- ZrNi5As (P4/mmm), Sn substituting for As, 1 in 4: r²SCAN+SOC near-Fermi-level density of states (DOS, window half-width ≈ 0.4 eV) 0.404 states/eV per atom
- InGaPSb (P3m1), (11-20) surface, 4.2 Å film: r²SCAN ionization potential 5.4 eV